Calculated properties

[harmonic transition-state theory on r2SCAN+rVV10//rev-vdW-DF2] cyclo[C(C(CH2)2)CHCHC(CH3)CHCH]* + O* → cyclo[C(C(CH2)2)CCHC(CH3)CHCH]* + OH* on Ru(10-15) (remark: the same calculation in rev-vdW-DF2 missed its lab check on barriers): log10 of the forward reaction rate per site in s⁻¹ at unit coverages and 200 °C = -6.4, log10 of the forward reaction rate per site in s⁻¹ at unit coverages and 300 °C = -3.1, log10 of the forward reaction rate per site in s⁻¹ at unit coverages and 400 °C = -0.8, log10 of the reverse rate constant in s⁻¹ at 300 °C, per site at unit coverages = -1.8
[harmonic transition-state theory on rev-vdW-DF2] the reaction CH3NCH* → CH3N* + CH* on Mo(110) (remark: this method missed its lab check on barriers): log10 kf(200 °C) in s⁻¹ = 5.2, log10 kf(300 °C) in s⁻¹ = 6.6, log10 kf(400 °C) in s⁻¹ = 7.6, log10 of the reverse rate constant in s⁻¹ at 300 °C, per site at unit coverages = -3.5